First-principles data

Calculations on the Si⁰ → Si³⁺ → O pathway for H diffusion at the +1.0% strained Si(110)–SiO2 interface (model H, entry 52, Si–Si = 2.31 Å, Si–O–Si = 146°, charge state +1) with r²SCAN (CP2K, relaxed) yield a formation energy relative to the equally charged host, with the atom's chemical potential taken in crystalline Si of -1.36 eV and a total-energy change for the migration step of 0.356 eV.